{"formula": "bare GaN(10-10)", "case": "etch step PF3(g) → F (on 1 Ga) + PF2 (on 1 Ga and 1 N), with the surface's Ga-N formed, and Ga-N parted (PF3 breaking its P-F bond), 0.99 nm² cell", "xc": "r²SCAN+rVV10", "remark": "the saddle covers only a later part of the step", "zero-point energy correction to the TS energy with respect to the isolated reactants [eV]": 0.04}
{"formula": "Ge(111), with one H on each top Ge atom", "case": "etch step (*Ge)GeBr3 + Br(g) → *Ge• + GeBr4(g) (Br• breaking the last Ge-Ge back bond; once the site has reacted with 2 HBr), 1.25 nm² cell", "xc": "r²SCAN+rVV10", "remark": "its electronic state is in doubt; without the halogen atom's spin-orbit coupling", "ZPE correction to the transition-state energy (vs. separated reactants) [eV]": 0.01}